When the Sr2CeIrO6 (010) surface (P21/c) (11.7 Å film) is calculated with HSE06 hybrid DFT, the magnetization M is 0.10 μB per atom.

When the Mn2PtNi9 (0001) surface (P-3m1) (12.3 Å film) is calculated with SevenNet-0 (machine-learned potential), the specific surface energy is 1.39 J m⁻².

We ran r2SCAN meta-GGA on S substituting for O (4-fold site) in ZnGeO3 (Pnma) (1 in 24) and found that its substitution energy E_sub is 3.97 eV.

When SiGeC2 (Pmn21) is calculated with r2SCAN meta-GGA, the hole effective mass mh* harmonically averaged over directions is 0.600 m₀, the shear modulus (VRH average) is 144.4 GPa, the Young's modulus (Voigt–Reuss–Hill average) is 346.9 GPa, the E_mix (ref. SiC and GeC, both P42/mnm) is 17.93 meV atom⁻¹, the polycrystalline Poisson's ratio ν (Hill average) is 0.201 and the empirically predicted hardness HV is 21.81 GPa.

When Au4Ag3Bi (Pmma) is calculated with SCAN+rVV10 (remark: doubtful), the density of states within about 0.4 eV of the Fermi energy is 0.267 states/eV per atom.

We ran WC on Sr2Ir2GaSi (P4mm) and found that its density of states within about 0.4 eV of the Fermi energy is 0.483 states/eV per atom.

We ran WC on In substituting for Nb in NbRh (P4/mmm) (6.25% In) and found that its density of states within about 0.4 eV of the Fermi energy is 0.838 states/eV per atom.

When the (010) surface of Pd5Te (C2/m) (11.9 Å film) is calculated with HSE06 hybrid DFT, the calculated E_gap is 0.00 eV. As measured, bulk Pd5Te (phase not stated) has a band gap of 0 eV (a metal, no gap).

We ran DFT (PBEsol) on CaAu2Al (Pnma) (remark: without LO-TO splitting) and found that its top zone-centre optical mode is 310 cm^-1.

We ran HSE06 hybrid DFT on Hg2Mg5CdTe8 (Pm) (remark: doubtful: it includes the strain energy of another functional's geometry) and found that its E_mix (ref. HgCd3Te4 and HgMg3Te4, both R3m) is 0.643 meV atom⁻¹.

When the In2AlPAs2 (10-10) surface (P-3m1) (6.7 Å film) is calculated with r2SCAN+SOC (remark: doubtful: it includes the strain energy of another functional's geometry), the specific surface energy is 0.44 J m⁻².

We ran r2SCAN meta-GGA on neutral N on the P site (site 2 of 3) in Ga6NP3As2 (P1) (24-atom cell, from the pure elements) and found that its E_form is 1.46 eV.

We ran DFT (PBEsol) on Ti2Co2In (P4/mbm) and found that its single-crystal elastic constant C33 is 256.2 GPa, its single-crystal elastic constant C44 is 62.71 GPa, its polycrystalline Poisson's ratio ν (Hill average) is 0.319, its polycrystalline P-wave velocity is 5.680 km s⁻¹, its transverse acoustic velocity vT in polycrystalline form is 2.926 km s⁻¹ and its Debye temperature from elastic wave velocities is 403.2 K.

We ran HSE06 hybrid DFT on the LiBa2AgP2 (11-20) surface (P-6m2) (4.4 Å film) and found that its calculated E_gap is 1.13 eV.

We ran DFT (PBEsol) on VFe4Au (F-43m) (remark: doubtful) and found that its density of states within about 0.4 eV of the Fermi energy is 0.756 states/eV per atom, its spin polarization near the Fermi level is -12.54 % and its largest single-site spin moment (m_max) is 1.862 Bohr magnetons.

We ran r2SCAN meta-GGA on a neutral missing Y atom in YRhPt2 (P4/mmm) (32-atom cell, from the pure elements) and found that its E_form is 5.29 eV.

We ran DFT-LDA on the ordered Cd0.6Zn0.4S (100) surface (C2) (8.9 Å film) and found that its ionization energy is 5.99 eV.

When Cs4TlCl5 (I4) is calculated with HSE06 hybrid DFT, the volume per atom is 42.0 Å3/atom.

When Mg2HfTiP3N (C2/m) is calculated with r2SCAN meta-GGA (remark: doubtful: the cell and its end members may not have kept one structure), the E_mix (ref. Mg2HfTiN4 and Mg2HfTiP4, both P-1) is 253.9 meV atom⁻¹.

We ran r2SCAN+SOC on the (100) surface of Ag2GeTe3 (Imm2) (8.9 Å film) and found that its E_vac − E_CBM is 4.48 eV.

When neutral Se on the Sn site in Ag2CuSnSe4 (I-42m) (32-atom cell) is calculated with mBEEF, the density of states within about 0.4 eV of the Fermi energy is 0.510 states/eV per atom.

We ran r2SCAN meta-GGA on the Sc2Al3Ge2 (100) surface (C2/m) (4.8 Å film) and found that its density of states within about 0.2 eV of the Fermi energy is 0.547 states/eV per atom.

We ran r2SCAN meta-GGA on Fe substituting for Ni in layered perovskite Rb2NiF4 (1 in 4) and found that its unit cell dimension a is 4.113 Å, its c is 13.64 Å, its average distance from the impurity site to the 6 nearest atoms is 2.066 Å and its ΔV/V (per-atom volumes) is 1.450 %.

We ran PBEsol+DMFT on Sr2Rh4NiSb3 (P-4m2) and found that its long-time d-shell moment in the paramagnet (maximum over sites) is 0.432 Bohr magnetons and its maximum equal-time d-shell moment is 1.155 Bohr magnetons.

We ran r2SCAN meta-GGA on BaRh2GaAs (I4mm) and found that its unit cell dimension a is 4.200 Å and its c is 12.11 Å.

We ran HSE06 hybrid DFT on the BaRhO6I (11-20) surface (P312) (10.5 Å film) and found that its ionization energy is 6.46 eV.

We ran r2SCAN meta-GGA on Bi substituting for Ti (site 3 of 3) in Hf2ZrTi3N6 (Cm) (16.7% Bi) and found that its unit cell dimension a is 13.89 Å, its lattice constant b is 3.189 Å, its c is 6.339 Å, its average distance from the impurity site to the 6 nearest atoms is 2.371 Å and its ΔV/V (per-atom volumes) is 5.689 %.

When SrLa3Ti4O12 (Pmm2) is calculated with DFT (PBEsol), the density of states within about 0.4 eV of the Fermi energy is 0.373 states/eV per atom.

We ran SevenNet-l3i5 (machine-learned potential) on neutral Pt on the Ni site in MgPt2Ni (P4/mmm) (32-atom cell, from the pure elements) and found that its E_form is -0.03 eV.

We ran HSE06 hybrid DFT on InAl2Ga2P3As2 (Cm) and found that its calculated E_gap is 2.20 eV.

When the perovskite CaNbO3 (100) surface (11.3 Å film) is calculated with r2SCAN meta-GGA, the mean nearest-neighbour distance is 2.054 Å, the extent of the slab's atomic coordinates along the surface normal is 10.29 Å and the shortest nearest-neighbor distance is 1.848 Å.

When vanadium substituting for W (next to 6 Se) in W3MoSe3Te5 (P3m1) (1 in 9) is calculated with SOGGA11 (remark: doubtful: it includes the strain energy of another functional's geometry), the substitution energy E_sub is -0.46 eV.